Calculated properties

Task: estimate the r2SCAN result for a neutral K vacancy in KAuBr6 (space group P-1) (32-atom cell) (remark: doubtful: the moment doesn't fit the electron count, so bands are partly filled on this k-mesh).
Answer: computed widest gap near the Fermi level 1.435 eV and computed gap between filled and empty levels 0.000 eV

Task: estimate the HSE06+D3(BJ) result for Bi2S2Te (space group R3m, no. 160).
Answer: computed widest gap near the Fermi level 1.249 eV and computed gap between filled and empty levels 1.249 eV

Q: What does RS-DDH give for a Va_B× center in CuRaB2O5 (space group C2, no. 5) (periodic cell with 27 atoms) (remark: doubtful)?
A: The computed widest gap near the Fermi level is 2.715 eV.

Task: estimate the r2SCAN+rVV10 result for GaAl5N4P2 (space group Cm).
Answer: computed widest gap near the Fermi level 0.666 eV and computed gap between filled and empty levels 0.666 eV

Task: estimate the HISS result for NbNaS6 (space group Cc, no. 9).
Answer: computed widest gap near the Fermi level 2.895 eV and computed gap between filled and empty levels 2.895 eV

Q: What does GW (G0W0 from HSE06) give for CoMgF4 (space group Cmmm, no. 65) (+1% (001) epitaxial strain, {001} in tetragonal indexing) (remark: doubtful)?
A: The computed widest gap near the Fermi level is 7.385 eV.

Task: estimate the rVV10 result for a Va_Al× center in Al2VCl8 (space group C2/c, no. 15) (periodic cell with 44 atoms) (remark: doubtful).
Answer: computed widest gap near the Fermi level 0.630 eV

Task: estimate the r2SCAN+SOC result for Se substituting for S (site 2 of 5) in In2SnS5 (space group P1) (1 in 20).
Answer: computed widest gap near the Fermi level 1.868 eV and computed gap between filled and empty levels 1.868 eV

Q: What does HSE06 give for triclinic CaGe2O5?
A: The computed widest gap near the Fermi level is 4.625 eV and the computed gap between filled and empty levels is 4.625 eV.

Q: What does r2SCAN+rVV10 give for a N_O center (site 4 of 8) in ZnCdGeO4 (space group Cm, no. 8) (with 12.5% nitrogen)?
A: The computed widest gap near the Fermi level is 0.313 eV and the computed gap between filled and empty levels is 0.313 eV.

Task: estimate the PBE0 result for ZrGeO4 (space group C2/c).
Answer: computed widest gap near the Fermi level 6.527 eV and computed gap between filled and empty levels 6.527 eV

Q: What does AM05 give for an Y_Ca center in cubic perovskite CaRbH3 (with 7.14% yttrium)?
A: The computed widest gap near the Fermi level is 2.910 eV and the computed gap between filled and empty levels is 0.000 eV.

Task: estimate the PBEsol result for Cd2MgSe3 (space group Cm, no. 8) (remark: doubtful: it relaxed to a cell whose proportions differ from the given one's by over 8%).
Answer: computed widest gap near the Fermi level 0.997 eV and computed gap between filled and empty levels 0.997 eV

Task: estimate the DSH result for a S_O center in ilmenite SnCdO3 (space group R-3, no. 148) (1-in-24 replacement).
Answer: computed widest gap near the Fermi level 3.030 eV and computed gap between filled and empty levels 3.030 eV
As measured, undoped SnCdO3 (ilmenite, R-3) has a band gap of 3.07 eV.

Q: What does DSH give for a Va_O× center (site 4 of 4) in Pb2UTeO8 (space group P2_1/c, no. 14) (periodic cell with 24 atoms)?
A: The computed widest gap near the Fermi level is 4.322 eV and the computed gap between filled and empty levels is 4.322 eV.

Task: estimate the HSE06 result for an As_Si center in wurtzstannite ZnCu2SiSe4 (1-in-4 replacement) (remark: doubtful: a hybrid seldom loses a moment, so this one has probably kept a false state from its start).
Answer: computed widest gap near the Fermi level 1.227 eV, computed gap between filled and empty levels 0.000 eV, net spin moment of the cell 0.000 μB and largest spin moment on one atom 0.000 μB
When undoped ZnCu2SiSe4 (wurtz-stannite, Pmn21) is measured, the band gap is 2.2 eV (300 K, indirect).